Simulation summary

Q: What does r²SCAN give for BaGeB2S6 (P1) (at 300 kelvin)?
A: The a-axis lattice thermal conductivity is 3.7 W/(m·K), the phonon thermal conductivity along b is 3.2 W/(m·K) and the c-axis phonon thermal conductivity kph is 3.2 W/(m·K).

Task: estimate the r²SCAN+U result for MnTiO4 (P2_1/c) (at 300 kelvin).
Answer: a-axis lattice thermal conductivity 13 W/(m·K), phonon thermal conductivity along b 12 W/(m·K) and c-axis phonon thermal conductivity kph 15 W/(m·K)

Task: estimate the r²SCAN result for Gd4Al4O11 (Pm) (at 600 kelvin).
Answer: κ_lat 3.9 W/(m·K), phonon thermal conductivity of the isotopically pure crystal 3.9 W/(m·K), lattice thermal conductivity at a grain size of 100 nm 3.1 W/(m·K), lattice thermal diffusivity 1.1 mm²/s, volumetric specific heat at constant volume 3.52 MJ/(m³ K) and heat-capacity-weighted anharmonic phonon linewidth as a percentage of frequency 4.4

Task: estimate the r²SCAN+rVV10 result for AuF (Pnma) (at 600 kelvin).
Answer: κ_lat 3.9 W/(m·K), phonon thermal conductivity of the isotopically pure crystal 3.9 W/(m·K), lattice thermal conductivity at a grain size of 100 nm 3.5 W/(m·K), lattice thermal diffusivity 1.4 mm²/s, volumetric specific heat at constant volume 2.76 MJ/(m³ K) and heat-capacity-weighted anharmonic phonon linewidth as a percentage of frequency 4.3

Q: What does r²SCAN give for Zr3Ni3Sb4 (I-43d) (at 600 kelvin)?
A: The κ_lat is 2.0 W/(m·K), the phonon thermal conductivity of the isotopically pure crystal is 2.1 W/(m·K), the lattice thermal conductivity at a grain size of 100 nm is 1.7 W/(m·K), the lattice thermal diffusivity is 0.93 mm²/s, the volumetric specific heat at constant volume is 2.17 MJ/(m³ K) and the heat-capacity-weighted anharmonic phonon linewidth as a percentage of frequency is 1.7.

Q: What does r²SCAN give for Ca2(O2)F2 (C2/m) (at 300 kelvin)?
A: The κ_lat is 9.5 W/(m·K), the phonon thermal conductivity of the isotopically pure crystal is 9.6 W/(m·K), the lattice thermal conductivity at a grain size of 100 nm is 7.3 W/(m·K), the lattice thermal diffusivity is 3.6 mm²/s, the volumetric specific heat at constant volume is 2.65 MJ/(m³ K) and the heat-capacity-weighted anharmonic phonon linewidth as a percentage of frequency is 1.9.

Task: estimate the r²SCAN+rVV10 result for Rb2AgVSe4 (Fddd) (at 300 kelvin).
Answer: κ_lat 0.43 W/(m·K), phonon thermal conductivity of the isotopically pure crystal 0.43 W/(m·K), lattice thermal conductivity at a grain size of 100 nm 0.38 W/(m·K), lattice thermal diffusivity 0.33 mm²/s, volumetric specific heat at constant volume 1.31 MJ/(m³ K) and heat-capacity-weighted anharmonic phonon linewidth as a percentage of frequency 6.3

Q: What does r²SCAN give for Sc4BCl6 (Pbam) (at 600 kelvin) (remark: metallic, and in good metals electrons carry most of the heat; the lattice part leaves out scattering by electrons, so may be too high)?
A: The κ_lat is 2.3 W/(m·K), the phonon thermal conductivity of the isotopically pure crystal is 2.3 W/(m·K), the lattice thermal conductivity at a grain size of 100 nm is 1.9 W/(m·K), the lattice thermal diffusivity is 1.3 mm²/s, the volumetric specific heat at constant volume is 1.68 MJ/(m³ K) and the heat-capacity-weighted anharmonic phonon linewidth as a percentage of frequency is 2.7.